Simulation summary

crystal	symmetry	functional	remark	result
C₂H₈N₁₀	P2₁/c, no. 14	r2SCAN+rVV10	-	formation enthalpy -0.10 eV/atom
SrCuInP2	C2/m	HSE06 hybrid DFT	-	calculated energy gap 0.91 eV
Rb₂CoS₂	Ibam, no. 72	r2SCAN+rVV10	-	number of electrons in occupied 4p states per Rb atom 6.0; occupied Rb 4p band centre relative to the VBM -11.44 eV; number of electrons in occupied 3d states per Co atom 7.5; occupied Co 3d band centre relative to the VBM -2.24 eV; number of electrons in occupied 3p states per S atom 5.2; occupied S 3p band centre relative to the VBM -2.46 eV
Zr₂Ni₂Cu	P4/mbm, no. 127	r2SCAN meta-GGA	-	formation enthalpy -0.33 eV/atom
KCePuS₄	Imma, no. 74	r2SCAN+rVV10	-	ρλ figure of merit along the worst transport axis 375 ×10⁻¹⁶ Ω m²; spin polarisation of the current 100 %
Sr₃Pd₄Sn₂As₂	P3̄m1, no. 164	r2SCAN meta-GGA	-	principal component of the electric field gradient at the tin site 2.56 ×10²¹ V/m²; asymmetry parameter of the electric field gradient at Sn 0.00; principal component of the electric field gradient at the arsenic site -7.10 ×10²¹ V/m²; asymmetry parameter of the electric field gradient at As 0.00; abs(CQ) for As 53.4 MHz; highest pure quadrupole resonance frequency of arsenic 26.7 MHz
Hf₃Sn	P6₃/mmc, no. 194	r2SCAN meta-GGA	-	Im ε_inter at ħω = 3 eV 13; Im ε_inter at ħω = 5 eV 11
Gd3Mg3CuAl2	P-62m	r2SCAN meta-GGA	-	number of electrons in occupied 5d states per Gd atom 2.4; gadolinium 5d band centre (filled states only, Fermi level at zero) -1.42 eV; number of electrons in occupied 4f states per Gd atom 7.0; gadolinium 4f band centre (filled states only, Fermi level at zero) -5.31 eV; number of electrons in occupied 3d states per Cu atom 9.8; copper 3d band centre (filled states only, Fermi level at zero) -2.95 eV
Nb₂Ir₂GaSb	I4̄2d, no. 122	HSE06 hybrid DFT	-	calculated min. direct gap 0.97 eV; bandgap calculated with spin–orbit coupling (SOC) 0.96 eV; calculated min. direct gap (incl. SOC) 0.96 eV
C14H12N2O3	Cc	r2SCAN+rVV10	-	energy offset between the first and second valence bands 0.00 eV
Y₄Pd₁₅Sb	P4/mmm, no. 123	r2SCAN meta-GGA	-	principal component of the electric field gradient at the antimony site 0.40 ×10²¹ V/m²; asymmetry parameter of the electric field gradient at Sb 0.00; abs(CQ) for Sb 5.30 MHz; highest pure quadrupole resonance frequency of antimony 1.59 MHz
zirconium disulfide (ZrS₂)	P6₃/mmc, no. 194	r2SCAN + SOC	-	spin splitting of the valence band 0.00 meV; coefficient α of the SOC-induced valence-band spin splitting 0.00 eV Å; SOC-induced conduction-band spin splitting 0.00 meV; spin-splitting parameter α of the conduction band 0.00 eV Å
Y3MnGa12	P4/mmm	r2SCAN meta-GGA	-	calculated energy gap 0.00 eV
ScAlN2	Pmc21	r2SCAN meta-GGA	-	rigidity modulus 56.7 GPa; Young's modulus 152 GPa; Poisson's ratio 0.34; ρ_calc 3.42 g cm⁻³; bulk modulus 143 GPa; elastic anisotropy (universal index) 3.0
Sr₁₁Os₄O₂₄	C2/c, no. 15	r2SCAN meta-GGA	-	electron effective mass along [010] 8.0 m_0; electron effective mass me* at 4° from the (001) normal 8.4 m_0; me* (4° from [100]) 13 m_0
AcPdSbH	P3m1, no. 156	r2SCAN meta-GGA	-	principal component of the electric field gradient at the antimony site -9.59 ×10²¹ V/m²; asymmetry parameter of the electric field gradient at Sb 0.00; abs(CQ) for Sb 126 MHz; highest pure quadrupole resonance frequency of antimony 37.8 MHz; principal component of the electric field gradient at the hydrogen site 0.34 ×10²¹ V/m²; asymmetry parameter of the electric field gradient at H 0.00
La₂PdN	Cmcm, no. 63	r2SCAN meta-GGA	-	number of electrons in occupied 2p states per N atom 3.9; nitrogen 2p band centre (filled states only, Fermi level at zero) -2.85 eV
huntite-type erbium iron borate	R32, no. 155	HSE06 hybrid DFT	4f levels left out	calculated min. direct gap 3.80 eV
V₂MoIn	P4/mmm, no. 123	r2SCAN meta-GGA	-	ε1 at 633 nm 16; Im(ε) at 633 nm 31
La₂IrO₆	P2₁/c, no. 14	r2SCAN meta-GGA	-	number of electrons in occupied 2p states per O atom 4.7; occupied O 2p band centre relative to the VBM -2.59 eV
SrZn₂Ga₆	P4/mmm, no. 123	r2SCAN meta-GGA	-	Im ε_inter at ħω = 0.5 eV 120; Im ε_inter at ħω = 0.75 eV 54; Im ε_inter at ħω = 1 eV 38; Im ε_inter at ħω = 1.25 eV 29; Im ε_inter at ħω = 1.5 eV 23; Im ε_inter at ħω = 2 eV 32
La₄CoSn	C2/m, no. 12	r2SCAN meta-GGA	-	mean atomic volume 30.0 A^3/atom
spinel zinc indate	-	GW (G0W0 from r2SCAN)	-	calculated energy gap 3.27 eV
Sr₃Mn₂WO₉	P3̄m1, no. 164	r2SCAN+U	-	Sr-4d N(EF) per eV per Sr atom 0.00; Mn-3d N(EF) per eV per Mn atom 0.099; W-5d N(EF) per eV per W atom 0.007; O-2p N(EF) per eV per O atom 0.015
LaYAg	I4mm, no. 107	r2SCAN meta-GGA	-	first-neighbor distance r(Y–Ag) 3.08 Å; first-neighbor distance r(La–Ag) 3.37 Å
BaAu₃Sn	P4/nmm, no. 129	r2SCAN meta-GGA	-	total DOS at the Fermi energy calculated with SOC 0.45 per eV per atom
Fe₃Co₄Ir	P4/mmm, no. 123	r2SCAN + SOC	-	MCA constant 3.18 MJ/m³; magneto-crystalline anisotropy energy E_MCA 0.27 meV per magnetic atom; anisotropy field 3.7 T; κ (magnetic hardness) 0.93; theoretical (BH)_max 914 kJ/m³; μ₀M_spin 2.14 T
SrYAl6	Pmm2	r2SCAN meta-GGA	-	energy width ΔE of the hyperbolic window 0.00 eV; average interband ε₂ between 800 and 2500 nm 43
Zr₅Al₂C₃	R3̄m, no. 166	r2SCAN meta-GGA	-	ρλ figure of merit along the worst transport axis 99.2 ×10⁻¹⁶ Ω m²
MnWO₃	R3̄, no. 148	r2SCAN+U	-	number of electrons in occupied 3d states per Mn atom 5.2; occupied Mn 3d band centre relative to the VBM -3.06 eV; number of electrons in occupied 5d states per W atom 3.6; occupied W 5d band centre relative to the VBM -4.06 eV; number of electrons in occupied 2p states per O atom 5.1; occupied O 2p band centre relative to the VBM -4.91 eV
Hf₂PtAu₃	P4mm, no. 99	r2SCAN meta-GGA	-	CIE L* 73; color coordinate a* -2; b* coordinate in CIELAB colour space -4; C* value in CIELAB color space 4
La4SnBi2Te	I-4m2	r2SCAN+rVV10	-	reflectance at a wavelength of 450 nm 37 %; reflectance at a wavelength of 550 nm 36 %; reflectance at a wavelength of 633 nm 36 %; reflectance at a wavelength of 650 nm 36 %